crystal & case & functional & remark & apparent activation energy relative to the separated reactants [eV] & activation barrier relative to the adsorbed state [eV] & ΔE$_{TS}$, inhibited minus uninhibited surface, each at its best site [eV] \\
\hline
amorphous SiO2 with 4.1 OH per nm² & reaction O-H* + WCl5 → O-WCl4* + HCl at a full inhibitor layer of acetic acid (bound by AcOH + OH* → C2H3O2* + H2O; 3.4 per nm²), less one molecule per cell,, 1.45 nm² cell & optB88-vdW//r2SCAN+rVV10 & not checked against measurements; an unconfirmed saddle; one patch of a glass that a learned potential made; the slab has a lower form & -0.06 & 1.23 & 0.48 \\